First-principles data

| compound | space group | system | functional | remark | result |
|---|---|---|---|---|---|
| Sr₂PdGa₃ | P-6m2 | (11-20) slab, 8.7 Å slab | DFT-LDA | - | electronic DOS in a window of about ±0.2 eV centered on the Fermi energy 0.733 states/eV per atom |
| ZrS (zirconium monosulfide) | I4₁md | Sn_Zr, 1 in every 18 substituted | GGA-PBEsol | - | substitution energy E_sub 3.86 eV |
| Cs₂Cd₂SPo₂ | C2/m | (010) slab, 9.4 Å slab | r2SCAN meta-GGA | - | ionization potential (IP) 4.76 eV |
| V₆Au | R-3 | (10-10) slab, 6.4 Å slab | HSE06 hybrid DFT | doubtful: it includes the strain energy of another functional's geometry | surface energy 2.50 J/m² |
| Sr₆S₅Se | C2/m | - | r2SCAN meta-GGA | - | average volume per atom 28.2 Å3/atom |
| In₂Ga₂P₃As | P3m1 | (11-20) slab, 10.1 Å slab | GGA-PBEsol | - | EA 3.91 eV |
| VO | P4/nmm | - | WC | - | electronic DOS in a window of about ±0.2 eV centered on the Fermi energy 0.759 states/eV per atom; mean magnitude of the group velocity on the Fermi surface 3.385 10⁵ m/s |
| NbMo3W2CN5 | Pm | - | GGA-PBEsol | - | electronic DOS in a window of about ±0.4 eV centered on the Fermi energy 0.414 states/eV per atom; E_mix (ref. NbW₅CN₅ and NbMo₅CN₅, both Pm) -12.06 meV atom⁻¹ |